Simulation summary

r2SCAN predicts that the Ti-V-Ru compound Ti<sub>2</sub>V<sub>3</sub>Ru (P6<sub>3</sub>/mmc) has an electronic DOS at the Fermi energy of 0.51 per eV per atom.
r²SCAN shifted to the HSE06 gap predicts that the silver bismuth fluoride AgBiF<sub>4</sub> (P4/mmm) has a photon energy hν at the 1 per micron onset of direct absorption of 5.41 eV, a calculated onset energy in excess of the band gap E<sub>g</sub> of 1.60 eV, a photon energy hν at the 10 per micron onset of direct absorption of 5.94 eV, an α<sub>direct</sub> at λ = 589 nm of 0.00 per μm and a limiting efficiency of a 0.5-micrometre-thick solar cell based on the direct absorption spectrum of 0.0 %.
r²SCAN+rVV10 predicts that diboron tetrafluoride (P2<sub>1</sub>/c) has a volume per atom of 11.9 A^3/atom.
r2SCAN predicts that the zirconium iridium arsenide Zr<sub>2</sub>IrAs (P2<sub>1</sub>/m) has an elastic constant C<sub>46</sub> of 2.2 GPa.
r2SCAN predicts that Ta<sub>6</sub>CN (P-31c) has an EFG tensor eigenvalue V<sub>zz</sub> for Ta of -22.5 ×10²¹ V/m², an electric field gradient asymmetry η at the tantalum nucleus of 0.32, a magnitude of C<sub>Q</sub>(Ta) of 1722 MHz, a highest Ta NQR frequency of 365 MHz, an EFG tensor eigenvalue V<sub>zz</sub> for C of -0.20 ×10²¹ V/m² and an electric field gradient asymmetry η at the carbon nucleus of 0.00.
r2SCAN gives C15 Al<sub>2</sub>Pu a magnetic moment of 1.92 μ_B/atom.
r²SCAN+rVV10 predicts that AuRhTe2 (R-3m) has an opaque-surface solar absorptance α<sub>sol</sub> of 58 %, a visible light transmission (VLT) through a 10 nm film of 28 %, a spectral width of the hyperbolic regime of 0.00 eV and an average imaginary part of the interband relative permittivity (800–2500 nm) of 4.2.
HSE06 gives ordered GeTe<sub>0.5</sub>Se<sub>0.5</sub> (R-3m) a calculated bandgap energy of 0.53 eV.
r2SCAN predicts that the Ti-Ni-Zn compound TiNi<sub>2</sub>Zn (P4/mmm) has a volume per atom of 12.5 A^3/atom.
r²SCAN+U predicts that the strontium chromium oxide SrCr<sub>2</sub>O<sub>4</sub> (P2<sub>1</sub>/m) has a hydrostatic pressure coefficient of the energy gap of 3.9 meV/GPa, a calculated hydrostatic deformation potential of the gap (dE_g/dlnV) of -0.59 eV, a calculated logarithmic volume derivative of the minimum direct bandgap of -2.11 eV, a d ln M/d ln V of 0.19 and a bulk modulus (K) of 149 GPa.
r²SCAN+rVV10 predicts that Sr2Sc2Bi2S (I4/mmm) has a volume-specific absorption cross-section σ<sub>abs</sub>/V of a small sphere in H₂O (400–700 nm) of 13 μm²/μm³ and a volume-specific absorption cross-section σ<sub>abs</sub>/V of a small sphere in H₂O (700–1350 nm) of 7.5 μm²/μm³.
r2SCAN gives Sr2ZnO2BrCl (I4mm) an energy spacing of the two uppermost valence bands of 1.47 eV.
r²SCAN+rVV10 predicts that PS<sub>2</sub> (P2<sub>1</sub>) has a hydrostatic pressure coefficient of the energy gap of -122 meV/GPa, a calculated hydrostatic deformation potential of the gap (dE_g/dlnV) of 1.79 eV, a calculated logarithmic volume derivative of the minimum direct bandgap of 1.93 eV and a bulk modulus (K) of 14.7 GPa.
r²SCAN+rVV10 gives cadmium telluride (P6<sub>3</sub>/m) a per-atom electron population of the occupied Cd(4d) states of 10, a VBM-referenced center of mass of the occupied Cd 4d partial DOS of -8.28 eV, a per-atom electron population of the occupied Te(5s) states of 1.9, a VBM-referenced center of mass of the occupied Te 5s partial DOS of -10.61 eV, a per-atom electron population of the occupied Te(5p) states of 5.1 and a VBM-referenced center of mass of the occupied Te 5p partial DOS of -1.79 eV.
r2SCAN predicts that the Nb-Ag-Ga compound NbAgGa<sub>2</sub> (P4/mmm) has a per-atom electron population of the occupied Ga(4p) states of 2.2 and an occupied Ga 4p band center relative to the Fermi level of -3.97 eV.
r2SCAN gives Ba4Ag2Ga (R-3m) a per-atom electron population of the occupied Ga(4p) states of 3.3 and an occupied Ga 4p band center relative to the Fermi level of -0.71 eV.